gaseous SnH2Br, name: bromodihydridotin | CCSD(T)//ωB97X-D3(BJ) (remark: not checked against measurements) | ionization energy without geometry relaxation: 8.55 eV | AIE: 7.72 eV | EA_vert: 1.94 eV | electron affinity E(optimized neutral) − E(optimized anion): 2.64 eV | anion vertical detachment energy: 3.11 eV